Ga₃MgSc₅ (P6₃/mcm), (101̄0) surface / r²SCAN / adsorption energy of whole H2O in r2SCAN -0.98 eV
ReMo₂Nb (Immm) / r²SCAN / magnetic moment 0.00 μB/atom
Ca₃GeSi₂O₉ (P1̄) / r²SCAN / formation energy -3.02 eV/atom
rubidium hexafluorosilicate (Fm3̄m), (111) surface / r²SCAN+rVV10 / semilocal electron affinity -0.26 eV / semilocal ionisation energy 8.11 eV
Mg7Al16SnGe8N32 (I-42m) / r²SCANh / calculated band gap with spin-orbit coupling 1.06 eV / density 4.07 g/cm³ / energy above competing phases 99 meV/atom
V₁₆ScBi₁₅O₆₄ (I4̄m2) / r²SCAN / magnetic moment 0.00 μB/atom
In₃AgAs₂Se₂ (P4̄m2), temperature: 300 / Boltzmann equation in r²SCAN / mean width of the phonons, as a share of their frequency, at 300 K by the Boltzmann equation in r2SCAN 3.18 % / share of the lattice thermal conductivity that is tunnelling between modes at 300 K by the Boltzmann equation in r2SCAN 3.95 %
rock-salt hafnium nitride, (100) surface, slab: large / RPBE / adsorption energy of H by RPBE -0.414 eV
chalcopyrite BeSiAs₂, (110) surface / r²SCAN+rVV10 / semilocal electron affinity 4.10 eV / semilocal ionisation energy 5.37 eV
ZnHfN2 (P3m1) / DD-r²SCANH with spin-orbit coupling / calculated band gap 3.49 eV
TlPd₇Sm₈Sb₁₆ (I4̄m2) / r²SCAN / shear modulus 30 GPa / Young's modulus 80 GPa
dolomite-type barium titanium borate / DD-r²SCANH with spin-orbit coupling / excess of the least direct gap over the band gap by DD-r2SCANH 0.00 eV
Zn₂TiZr (P4/mmm) / r²SCAN / bulk modulus 119 GPa
Al₇Ga₈Ag₁₆YTe₃₂ (I4̄) / r²SCAN+rVV10 / volume 30.6 Å³/atom
NbSn₈Ga₁₅O₃₂ (P1), (101) surface / r²SCAN / surface energy 0.57 J/m2
BaCuSe2 (P21/c) / HSEsol / formation energy -1.25 eV/atom